Computed values

r2SCAN gives SiV3Zr2 (P6_3/mmc, hexagonal) a states at the Fermi level of 0.63 per eV per atom. r²SCAN+U gives Mo2O6V (P4_2/mnm, tetragonal) a states at the Fermi level of 0.20 per eV per atom. r2SCAN gives Ba2Si (P-62m, hexagonal) a states at the Fermi level of 0.020 per eV per atom. r2SCAN predicts that Ga2GeSc5 (I4/mcm, tetragonal) has a states at the Fermi level of 0.72 per eV per atom. r2SCAN gives NbTiZr (C2/m, monoclinic) a states at the Fermi level of 1.13 per eV per atom. r2SCAN predicts that AgBi2O8Te (C2/m, monoclinic) has a states at the Fermi level of 0.28 per eV per atom. r2SCAN gives Sr2PdZn4Ge3 (P-4m2) a states at the Fermi level of 0.31 per eV per atom. r²SCAN+rVV10 predicts that LaOSe2Sn (P4/nmm, tetragonal) has a states at the Fermi level of 0.16 per eV per atom. r2SCAN gives Al2O9SbSr3 (P-3m1, trigonal) a states at the Fermi level of 0.23 per eV per atom. r2SCAN gives MgRu2Al2 (P4/mbm) a states at the Fermi level of 0.30 per eV per atom. r2SCAN predicts that Gd2Pd2Cd (P4/mbm) has a states at the Fermi level of 0.63 per eV per atom. r2SCAN predicts that ZrV8W3 (P3m1) has a states at the Fermi level of 0.53 per eV per atom.